Q: What does HSE06 give for a Cu(Cr) center in tantalum chromium boride TaCrB4 (P6/mmm, hexagonal) (1 in every 4 substituted) (remark: doubtful)?
A: The density of states within about 0.4 eV of the Fermi energy is 0.126 states/eV per atom, the spin polarisation in the vicinity of the Fermi level is 19.20 %, the net μ_spin per cell is 7.756 Bohr magnetons and the largest local magnetic moment (spin contribution) is 2.765 Bohr magnetons.

Q: What does r2SCAN+D3(BJ) give for the zirconium molybdenum sulfide ZrMo3S8 (Imm2, orthorhombic)?
A: The density of states within about 0.4 eV of the Fermi energy is 0.263 states/eV per atom.

Task: estimate the HSE06 result for the Ni-Cu-Al compound NiCu2Al (P4/mmm, tetragonal).
Answer: density of states within about 0.4 eV of the Fermi energy 0.333 states/eV per atom

Q: What does optPBE-vdW give for B2 MnPd (Pm-3m)?
A: The density of states within about 0.4 eV of the Fermi energy is 0.673 states/eV per atom and the largest local magnetic moment (spin contribution) is 3.751 Bohr magnetons.
Experimentally, MnPd (CuAuI type, P4/mmm) has an ordered moment of 4.4 μB (for Mn, 298 K, neutron diffraction).

Q: What does r2SCAN-L give for a Pb(Sn) center in In-Sn compound In7Sn2 (P-31m, trigonal) (1 in every 6 substituted)?
A: The density of states within about 0.4 eV of the Fermi energy is 0.484 states/eV per atom.

Task: estimate the MS-B86bl result for a neutral Pt(Ga) center in Nb-Pt-Ga compound NbPt6Ga (P4/mmm, tetragonal) (32-atom supercell).
Answer: density of states within about 0.4 eV of the Fermi energy 0.541 states/eV per atom

Q: What does MS2 give for a neutral Rh(Nb) center in Nb-Rh-Ni compound NbRhNi4 (F-43m, cubic) (24-atom supercell)?
A: The density of states within about 0.4 eV of the Fermi energy is 0.785 states/eV per atom, the spin polarisation in the vicinity of the Fermi level is -22.33 %, the net μ_spin per cell is 10.21 Bohr magnetons and the largest local magnetic moment (spin contribution) is 0.687 Bohr magnetons.

Q: What does HISS give for a neutral Va(O) center (site 3 of 5) in zirconium oxide Zr2O (P312, trigonal) (36-atom supercell)?
A: The density of states within about 0.4 eV of the Fermi energy is 0.292 states/eV per atom.

Q: What does HSE06 give for the tantalum vanadium nitride Ta17VN9 (Cm, monoclinic)?
A: The density of states within about 0.4 eV of the Fermi energy is 0.289 states/eV per atom.

Q: What does HSE12 give for a neutral N(i) center in Zr6CN (P-31c, trigonal) (32-atom supercell)?
A: The density of states within about 0.4 eV of the Fermi energy is 0.533 states/eV per atom.

Task: estimate the r²SCAN result for a neutral Va(Sc) center (next to 1 Al, 7 Mg and 6 Sc) in Mg-Sc-Al compound Mg5Sc6Al (Cmmm, orthorhombic) (36-atom supercell).
Answer: density of states within about 0.4 eV of the Fermi energy 0.921 states/eV per atom

Q: What does r2SCAN+SOC give for the lanthanum palladium zinc germanide LaPdZnGe2 (I-4m2, tetragonal)?
A: The density of states within about 0.4 eV of the Fermi energy is 0.245 states/eV per atom.

Q: What does r²SCAN give for CoS (cobalt(II) sulfide) (P-3m1, trigonal)?
A: The density of states within about 0.4 eV of the Fermi energy is 0.612 states/eV per atom.

Task: estimate the HLE17 result for Y4Ru3Rh (P4/mmm).
Answer: density of states within about 0.4 eV of the Fermi energy 0.579 states/eV per atom

Q: What does PBEsol give for a neutral Cu(Zn) center in Cu-Zn compound Cu3Zn (C2/m, monoclinic) (32-atom supercell)?
A: The density of states within about 0.4 eV of the Fermi energy is 0.274 states/eV per atom.

Task: estimate the r2SCAN+D3(BJ) result for an In(Si) center in C54 titanium disilicide (1 in every 24 substituted).
Answer: density of states within about 0.4 eV of the Fermi energy 0.373 states/eV per atom

Task: estimate the LDA result for Ca2IrNi4Sb3 (C222).
Answer: density of states within about 0.4 eV of the Fermi energy 0.857 states/eV per atom

Q: What does LDA give for a neutral H(i) center in Ti-Nb-W-Al compound TiNb2WAl12 (Cmm2, orthorhombic) (48-atom supercell)?
A: The density of states within about 0.4 eV of the Fermi energy is 0.234 states/eV per atom.

Task: estimate the PBEsol result for the (010) facet of Ti-Ir compound TiIr (Cmcm, orthorhombic) (film thickness 4.1 Å) (remark: doubtful: the cells may differ in a second way, such as a distortion that only some of them made, so their differences needn't come from the stated change).
Answer: density of states within about 0.4 eV of the Fermi energy 0.952 states/eV per atom

Task: estimate the r²SCAN result for a neutral Ca vacancy (next to 6 Au, 4 Ca and 6 Si) in Ca4Au5Si3 (Cm) (36-atom cell).
Answer: density of states within about 0.4 eV of the Fermi energy 0.338 states/eV per atom

Q: What does LDA give for a Bi(Pd) center (site 1 of 2) in palladium nickel selenide Pd3NiSe4 (P4_2/m, tetragonal) (1 in every 12 substituted)?
A: The density of states within about 0.4 eV of the Fermi energy is 0.334 states/eV per atom.

Q: What does LDA give for a Pb(In) center (6-fold site) in indium bismuth selenide In2BiSe4 (Imma, orthorhombic) (1 in every 8 substituted)?
A: The density of states within about 0.4 eV of the Fermi energy is 0.197 states/eV per atom.

Task: estimate the HSE06 result for an In(Zn) center (next to 4 Ta and 8 Zn) in Ta-Cu-Zn compound TaCuZn2 (P4mm, tetragonal) (1 in every 16 substituted).
Answer: density of states within about 0.4 eV of the Fermi energy 0.302 states/eV per atom

Q: What does vdW-DF3-opt2 give for a neutral Zr(Pt) center (next to 3 Se and 3 Te) in ZrPt2Se4Te2 (P3m1, trigonal) (36-atom supercell)?
A: The density of states within about 0.4 eV of the Fermi energy is 0.272 states/eV per atom.